Relaxed structures from a DFT study of Zn on Ga's site at the As core of the perfect 60° dislocation in GaAs (F-43m)

They can include metastable forms and reference structures, such as a clean host or a free molecule. Learned potentials proposed many of the starting structures, and made any amorphous part.

The defect in the dipole's cell (As288Ga287Zn, charge +1), relaxed in r2SCAN:
576
Lattice="18.9511 -19.7375 -0.8986 22.6495 19.7375 0.508 0 0 16.0337" pbc="T T T"
As 24.823 -0.433 -0.216
As 23.017 -3.707 0.02
Ga 18.344 -2.876 0.002
Ga 25.323 -2.869 0.023
Ga 23.183 -6.17 0.145
As 16.106 -3.747 0.086
Ga 11.611 -3.041 0.086
As 20.647 -16.858 0.204
Ga 23.021 -16.018 0.208
As 23.19 -13.553 0.236
As 25.608 -10.268 0.237
Ga 20.931 -9.451 0.22
As 20.877 -6.991 0.161
As 27.959 -6.913 0.214
Ga 16.275 -6.191 0.209
As 30.34 -3.431 0.194
Ga 16.128 -16.043 0.26
As 16.282 -13.59 0.316
Ga 25.552 -12.757 0.262
Ga 18.583 -12.743 0.259
As 18.628 -10.287 0.258
Ga 27.953 -9.43 0.283
Ga 30.303 -5.987 0.278
Ga 14.081 -9.511 0.375
As 14.032 -7.092 0.376
As 11.791 -10.299 0.498
Ga 32.881 -2.738 0.494
Ga 9.487 -6.352 0.587
As 7.172 -7.039 0.7
As 9.462 -3.943 0.686
As 40.435 -0.438 0.657
As 33.509 -0.318 0.734
Ga 35.92 0.442 0.688
As 36.466 2.865 0.83
Ga 5.174 -2.854 0.863
Ga 1.202 0.444 1.045
Ga 32.14 3.964 1.002
Ga 34.447 7.032 0.95
As 5.762 -0.432 1.05
Ga 8.193 0.4 1.114
As 8.842 2.793 1.144
As 29.904 3.106 1.14
As 32.133 6.352 1.052
Ga 29.821 10.283 1.149
Ga 27.567 7.075 1.234
As 27.529 9.498 1.247
Ga 11.386 3.534 1.323
As 11.314 6.054 1.287
Ga 13.663 6.946 1.346
As 13.662 9.461 1.287
Ga 22.976 10.28 1.347
Ga 25.333 13.587 1.33
Ga 25.448 3.744 1.415
As 18.409 6.157 1.418
As 25.318 6.189 1.352
Ga 20.716 6.985 1.408
As 20.672 9.446 1.377
Ga 16.009 10.281 1.355
As 23.03 12.738 1.373
As 16.068 12.766 1.356
Ga 18.429 13.56 1.395
As 25.507 16.043 1.408
As 16.254 2.847 1.485
As 23.213 2.862 1.512
Ga 18.559 3.691 1.506
As 18.626 16.023 1.454
Ga 21 16.863 1.459
As 14.415 -0.534 1.61
Ga 16.649 0.393 1.689
Ga 23.623 0.424 1.746
As 21.367 -0.437 1.771
As 28.273 -0.357 1.782
As 19.52 -3.714 2.028
Ga 21.797 -2.878 1.994
As 26.606 -3.654 2.071
Ga 14.922 -2.911 2.06
Ga 28.951 -2.769 2.127
Ga 30.271 0.902 2.068
Ga 19.539 -16.022 2.217
Ga 22.041 -12.731 2.24
As 22.096 -10.266 2.227
Ga 24.425 -9.45 2.231
As 17.423 -7.01 2.216
As 24.391 -6.975 2.166
Ga 19.701 -6.169 2.156
Ga 26.717 -6.133 2.194
As 12.693 -3.765 2.217
As 17.207 -16.889 2.25
As 19.714 -13.564 2.256
Ga 15.187 -12.743 2.335
As 29.118 -10.299 2.312
Ga 17.488 -9.458 2.265
As 31.479 -6.88 2.314
Ga 12.847 -6.204 2.336
As 15.21 -10.311 2.362
Ga 10.641 -9.513 2.515
Ga 33.858 -6.118 2.456
As 34.02 -3.635 2.505
As 10.612 -7.106 2.569
Ga 36.457 -2.862 2.565
Ga 6.082 -6.208 2.734
As 36.979 -0.433 2.681
Ga 39.362 0.417 2.671
As 6.176 -3.773 2.832
Ga 8.476 -3.079 2.771
Ga 32.575 0.728 2.78
Ga 35.466 3.784 2.854
As 35.544 6.206 2.933
As 2.299 -0.415 3.031
As 33.175 3.083 2.974
As 9.105 -0.722 3.084
Ga 4.683 0.439 3.062
As 5.213 2.869 3.103
Ga 31 7.116 3.077
As 30.969 9.52 3.131
Ga 7.654 3.634 3.151
Ga 28.764 3.903 3.162
As 7.763 6.122 3.173
As 28.722 6.312 3.221
Ga 10.136 6.918 3.267
As 24.117 9.457 3.343
Ga 12.491 10.33 3.271
Ga 26.399 10.305 3.268
As 26.433 12.743 3.314
As 12.684 2.727 3.357
As 26.6 2.915 3.425
As 14.886 6.137 3.373
As 21.886 6.162 3.416
Ga 17.215 6.975 3.408
Ga 24.165 7.007 3.36
As 17.185 9.451 3.368
Ga 19.514 10.267 3.381
As 19.577 12.732 3.396
Ga 21.905 13.564 3.388
Ga 24.439 16.891 3.429
Ga 13.201 0.264 3.522
As 19.767 2.862 3.535
Ga 15.003 3.655 3.451
Ga 22.042 3.706 3.5
As 22.105 16.022 3.451
As 17.888 -0.437 3.737
Ga 20.153 0.415 3.73
Ga 27.044 0.5 3.734
As 24.823 -0.43 3.793
As 23.016 -3.705 4.027
Ga 18.322 -2.872 3.999
Ga 25.323 -2.866 4.031
As 16.081 -3.748 4.079
As 20.653 -16.86 4.21
Ga 23.029 -16.025 4.212
As 23.193 -13.559 4.243
As 25.61 -10.274 4.247
Ga 20.93 -9.449 4.226
As 20.876 -6.989 4.167
As 27.96 -6.914 4.225
Ga 16.262 -6.188 4.214
Ga 23.182 -6.168 4.153
As 30.339 -3.432 4.202
Ga 16.127 -16.044 4.266
As 16.284 -13.593 4.321
Ga 25.555 -12.765 4.272
Ga 18.582 -12.739 4.264
As 18.628 -10.283 4.264
Ga 27.954 -9.431 4.296
As 13.996 -7.032 4.328
Ga 30.302 -5.988 4.288
Ga 11.661 -3.026 4.331
Ga 14.063 -9.464 4.354
As 11.178 -0.651 4.41
As 11.784 -10.282 4.497
Ga 32.879 -2.738 4.501
Ga 9.473 -6.363 4.607
As 7.164 -7.049 4.716
As 9.486 -3.977 4.729
As 40.446 -0.44 4.661
As 33.506 -0.319 4.74
Ga 35.916 0.442 4.693
As 36.465 2.864 4.837
Ga 5.184 -2.857 4.867
Ga 1.222 0.44 5.043
Ga 32.141 3.969 5.009
Ga 34.446 7.046 4.953
As 5.747 -0.444 5.069
Ga 8.175 0.346 5.079
As 29.906 3.109 5.147
As 32.134 6.359 5.057
As 8.839 2.755 5.158
Ga 27.565 7.073 5.242
Ga 29.817 10.279 5.159
Ga 11.372 3.469 5.313
As 11.32 6.014 5.285
As 13.661 9.452 5.295
As 27.526 9.495 5.256
Ga 25.338 13.588 5.336
Ga 25.446 3.743 5.423
As 18.409 6.157 5.426
As 25.316 6.188 5.36
Ga 13.658 6.934 5.353
Ga 20.716 6.985 5.416
As 20.674 9.446 5.385
Ga 16.007 10.276 5.363
Ga 22.978 10.281 5.355
As 23.034 12.738 5.381
As 16.068 12.763 5.365
Ga 18.429 13.558 5.403
As 25.516 16.041 5.414
As 16.259 2.843 5.498
As 23.211 2.861 5.52
Ga 18.561 3.693 5.516
As 18.628 16.021 5.462
Ga 21.004 16.862 5.466
As 14.452 -0.526 5.646
Ga 16.687 0.397 5.709
As 21.355 -0.437 5.775
As 28.276 -0.355 5.789
Ga 23.615 0.423 5.752
As 19.511 -3.713 6.025
Ga 21.79 -2.878 5.997
As 26.607 -3.652 6.078
Ga 14.94 -2.927 6.08
Ga 28.952 -2.768 6.135
Ga 30.273 0.905 6.076
Ga 19.538 -16.021 6.218
Ga 22.04 -12.73 6.243
As 22.096 -10.266 6.232
Ga 24.425 -9.449 6.236
As 17.417 -7.01 6.218
As 24.391 -6.974 6.172
Ga 19.696 -6.168 6.159
Ga 26.717 -6.131 6.202
As 17.207 -16.891 6.254
As 19.713 -13.564 6.259
Ga 15.184 -12.734 6.328
As 15.201 -10.297 6.339
As 29.121 -10.318 6.318
Ga 17.484 -9.458 6.269
As 31.478 -6.885 6.322
As 12.759 -3.871 6.322
Ga 12.875 -6.284 6.372
Ga 10.639 -9.524 6.528
Ga 33.856 -6.122 6.464
As 34.017 -3.637 6.511
As 10.614 -7.124 6.582
Ga 36.453 -2.864 6.57
Ga 6.076 -6.211 6.747
As 36.975 -0.434 6.683
Ga 39.356 0.416 6.668
As 6.169 -3.777 6.848
Ga 8.47 -3.088 6.785
Ga 32.577 0.729 6.788
Ga 35.466 3.787 6.858
As 35.542 6.21 6.935
As 2.294 -0.417 7.045
As 33.176 3.085 6.98
As 9.078 -0.726 7.138
Ga 4.678 0.435 7.071
As 5.211 2.864 7.114
Ga 30.998 7.111 7.086
As 30.966 9.513 7.14
Ga 7.656 3.614 7.158
Ga 28.763 3.901 7.169
As 7.765 6.107 7.183
As 28.72 6.308 7.228
Ga 10.143 6.889 7.268
Ga 12.489 10.322 7.279
Ga 26.396 10.302 7.277
As 26.429 12.74 7.324
As 12.673 2.712 7.367
As 26.599 2.913 7.432
As 14.882 6.126 7.381
As 21.884 6.16 7.425
Ga 17.211 6.969 7.417
Ga 24.163 7.005 7.368
As 17.182 9.445 7.376
As 24.115 9.455 7.351
Ga 19.512 10.264 7.389
As 19.576 12.729 7.403
Ga 21.905 13.563 7.394
Ga 24.443 16.889 7.434
Ga 13.163 0.256 7.539
As 19.767 2.859 7.546
Ga 14.998 3.642 7.462
Ga 22.042 3.704 7.51
As 22.107 16.021 7.458
Ga 20.157 0.414 7.746
Ga 27.044 0.498 7.739
As 17.892 -0.444 7.76
As 24.823 -0.431 7.797
As 23.016 -3.707 8.029
Ga 18.341 -2.88 8.014
Ga 25.322 -2.867 8.036
As 16.103 -3.751 8.099
As 20.645 -16.858 8.215
Ga 23.02 -16.016 8.214
As 23.189 -13.552 8.248
Ga 20.929 -9.451 8.231
As 20.875 -6.991 8.17
As 27.96 -6.916 8.23
Ga 16.273 -6.197 8.227
Ga 23.181 -6.17 8.157
As 30.34 -3.432 8.21
Ga 16.127 -16.043 8.268
As 16.281 -13.59 8.318
Ga 25.552 -12.761 8.274
Ga 18.582 -12.743 8.269
As 18.626 -10.288 8.266
As 25.609 -10.272 8.251
Ga 27.954 -9.434 8.297
As 14.028 -7.097 8.346
Ga 30.302 -5.988 8.294
Ga 14.08 -9.515 8.366
Ga 11.656 -3.064 8.352
As 11.788 -10.299 8.506
Ga 32.881 -2.738 8.509
As 11.165 -0.694 8.456
Ga 9.473 -6.385 8.619
As 7.162 -7.059 8.725
As 9.477 -3.999 8.743
As 40.424 -0.44 8.664
As 33.51 -0.318 8.747
Ga 35.921 0.443 8.7
As 36.465 2.866 8.842
Ga 5.173 -2.861 8.877
Ga 1.187 0.446 9.038
Ga 32.141 3.963 9.016
Ga 34.446 7.033 8.962
As 5.724 -0.446 9.096
Ga 8.159 0.331 9.13
As 32.133 6.351 9.065
As 8.827 2.741 9.184
As 29.905 3.103 9.154
Ga 29.814 10.269 9.167
Ga 11.359 3.441 9.33
As 11.32 5.996 9.299
Ga 27.563 7.069 9.251
As 13.658 9.445 9.304
As 27.523 9.489 9.265
Ga 25.331 13.583 9.345
Ga 25.447 3.741 9.431
As 18.405 6.15 9.436
As 25.315 6.185 9.368
Ga 13.655 6.924 9.362
Ga 20.712 6.98 9.425
As 20.67 9.441 9.393
Ga 16.004 10.271 9.371
Ga 22.974 10.277 9.363
As 23.028 12.734 9.389
As 16.065 12.759 9.372
Ga 18.425 13.555 9.409
As 25.508 16.036 9.425
As 16.251 2.83 9.51
As 23.212 2.86 9.529
Ga 18.557 3.684 9.527
As 18.621 16.019 9.467
Ga 20.994 16.861 9.467
As 14.415 -0.541 9.683
Ga 16.67 0.381 9.725
As 21.37 -0.44 9.782
As 28.273 -0.358 9.796
Ga 23.625 0.422 9.759
As 19.529 -3.719 10.035
Ga 21.803 -2.881 10.006
As 26.605 -3.655 10.085
Ga 14.957 -2.937 10.1
Ga 28.95 -2.77 10.142
Ga 30.272 0.898 10.082
Ga 19.537 -16.022 10.228
As 22.093 -10.266 10.24
Ga 24.423 -9.45 10.243
As 17.43 -7.022 10.225
As 24.389 -6.974 10.179
Ga 19.706 -6.174 10.168
Ga 26.716 -6.134 10.208
As 17.203 -16.885 10.263
As 19.711 -13.564 10.269
Ga 15.19 -12.755 10.34
Ga 22.038 -12.73 10.253
As 29.118 -10.312 10.321
Ga 17.491 -9.469 10.277
As 31.478 -6.883 10.329
As 12.795 -3.95 10.291
As 15.214 -10.326 10.354
Ga 12.889 -6.356 10.368
Ga 10.639 -9.548 10.536
Ga 33.857 -6.12 10.471
As 34.018 -3.636 10.52
As 10.614 -7.15 10.59
Ga 36.455 -2.862 10.579
As 36.976 -0.433 10.695
Ga 39.359 0.419 10.682
Ga 6.071 -6.224 10.753
Ga 8.464 -3.127 10.799
Ga 32.577 0.726 10.795
As 6.158 -3.788 10.857
Ga 35.466 3.782 10.868
As 35.543 6.203 10.945
As 2.239 -0.414 11.04
Ga 4.591 0.457 11.045
As 33.175 3.081 10.989
As 5.193 2.872 11.115
Ga 30.996 7.1 11.093
As 30.963 9.5 11.147
As 9.022 -0.757 11.233
Ga 7.64 3.632 11.166
Ga 28.762 3.894 11.177
As 7.756 6.12 11.186
As 28.718 6.301 11.236
Ga 10.135 6.9 11.268
Ga 12.489 10.324 11.284
Ga 26.393 10.297 11.285
As 26.423 12.734 11.332
As 12.665 2.705 11.412
As 26.598 2.91 11.44
As 14.878 6.121 11.392
As 21.883 6.159 11.433
Ga 17.209 6.965 11.427
Ga 24.162 7.003 11.376
As 17.179 9.442 11.384
As 24.112 9.452 11.359
Ga 19.509 10.261 11.397
As 19.57 12.726 11.411
Ga 21.897 13.559 11.401
Ga 24.415 16.886 11.433
Ga 15.005 3.637 11.482
Ga 22.042 3.703 11.518
As 22.087 16.018 11.463
As 19.767 2.858 11.555
Ga 13.323 0.31 11.686
Ga 20.172 0.413 11.746
Ga 27.044 0.495 11.749
As 17.915 -0.448 11.757
As 24.824 -0.434 11.807
As 23.018 -3.708 12.043
Ga 18.359 -2.882 12.02
Ga 25.324 -2.87 12.046
As 16.129 -3.77 12.099
As 20.643 -16.858 12.227
Ga 23.017 -16.018 12.226
Ga 20.93 -9.452 12.243
As 20.877 -6.992 12.184
As 27.959 -6.915 12.237
Ga 16.285 -6.214 12.232
Ga 23.183 -6.171 12.168
As 30.339 -3.432 12.218
Ga 16.128 -16.044 12.283
As 16.281 -13.591 12.338
As 23.188 -13.553 12.258
Ga 25.55 -12.756 12.282
Ga 18.582 -12.744 12.282
As 18.627 -10.288 12.281
As 25.607 -10.268 12.259
Ga 27.953 -9.432 12.304
Ga 30.302 -5.988 12.302
Ga 11.701 -3.319 12.342
Ga 14.088 -9.54 12.374
As 14.045 -7.128 12.351
As 11.278 -0.925 12.368
As 11.79 -10.305 12.519
Ga 32.88 -2.738 12.518
Ga 9.463 -6.433 12.629
As 7.148 -7.081 12.732
As 40.431 -0.438 12.681
Ga 35.919 0.442 12.711
As 9.455 -4.049 12.754
As 33.508 -0.319 12.757
Ga 5.136 -2.861 12.864
As 36.465 2.864 12.854
Ga 32.14 3.961 13.026
Ga 34.446 7.027 12.973
As 5.613 -0.426 13.051
Ga 1.198 0.445 13.066
Ga 7.97 0.382 13.1
As 32.132 6.349 13.076
As 8.798 2.748 13.178
As 29.905 3.103 13.165
Ga 29.808 10.25 13.174
As 11.308 6.022 13.299
Ga 27.56 7.061 13.258
As 13.658 9.451 13.31
As 27.515 9.479 13.273
Ga 25.323 13.582 13.35
Ga 11.363 3.485 13.372
Ga 25.445 3.737 13.439
As 18.408 6.154 13.445
As 25.311 6.181 13.376
Ga 13.655 6.933 13.371
Ga 20.714 6.982 13.433
As 20.669 9.443 13.401
Ga 16.005 10.275 13.379
Ga 22.973 10.277 13.371
As 23.023 12.734 13.396
As 16.066 12.762 13.38
Ga 18.426 13.557 13.419
As 25.479 16.037 13.422
As 16.256 2.835 13.528
As 23.211 2.857 13.537
Ga 18.559 3.689 13.536
As 18.624 16.021 13.478
Ga 20.997 16.863 13.482
As 14.483 -0.524 13.748
Ga 16.716 0.385 13.723
As 21.365 -0.44 13.794
As 28.274 -0.358 13.807
Ga 23.622 0.42 13.77
Ga 21.8 -2.881 14.019
As 19.525 -3.717 14.053
As 26.606 -3.655 14.095
Ga 14.986 -2.928 14.075
Ga 30.272 0.899 14.093
Ga 19.537 -16.022 14.241
As 17.427 -7.018 14.244
As 24.39 -6.974 14.19
Ga 19.704 -6.172 14.18
Ga 26.717 -6.133 14.218
Ga 28.951 -2.77 14.152
As 17.205 -16.888 14.275
As 19.712 -13.564 14.28
Ga 22.039 -12.731 14.264
As 22.095 -10.266 14.251
As 29.118 -10.305 14.331
Ga 17.489 -9.466 14.291
Ga 24.424 -9.449 14.254
As 31.478 -6.881 14.338
As 12.866 -4.022 14.305
Ga 15.188 -12.745 14.359
As 15.208 -10.313 14.383
Ga 12.916 -6.415 14.386
Ga 33.857 -6.119 14.481
As 34.018 -3.635 14.529
Ga 10.638 -9.551 14.55
As 10.623 -7.152 14.602
Ga 36.455 -2.862 14.59
As 36.976 -0.433 14.705
Ga 39.358 0.418 14.696
Ga 6.049 -6.247 14.756
As 6.082 -3.816 14.845
Ga 8.363 -3.157 14.768
Ga 32.576 0.726 14.806
As 11.172 -0.783 14.916
Ga 35.467 3.783 14.879
As 33.175 3.082 15
As 35.544 6.204 14.958
As 8.785 -0.748 15.073
As 2.273 -0.414 15.068
Ga 4.643 0.452 15.103
As 5.197 2.876 15.13
Ga 30.996 7.101 15.104
Ga 7.636 3.64 15.168
Ga 28.762 3.897 15.187
As 7.757 6.127 15.196
As 28.717 6.303 15.246
As 30.963 9.502 15.157
Ga 10.134 6.91 15.28
Ga 12.49 10.328 15.293
Ga 26.386 10.288 15.293
As 26.405 12.722 15.339
As 12.653 2.772 15.414
As 26.598 2.911 15.45
As 14.889 6.147 15.397
As 21.883 6.158 15.442
Ga 17.217 6.98 15.435
Ga 24.161 7 15.385
As 24.107 9.447 15.368
As 17.186 9.454 15.393
Ga 19.515 10.268 15.406
As 19.575 12.733 15.421
Ga 21.903 13.564 15.413
Ga 14.984 3.667 15.484
Ga 22.043 3.703 15.526
As 22.099 16.022 15.477
Ga 24.431 16.89 15.455
Zn 13.289 0.431 15.635
As 19.769 2.859 15.563
As 17.908 -0.441 15.781
Ga 20.167 0.414 15.762
Ga 27.043 0.496 15.758
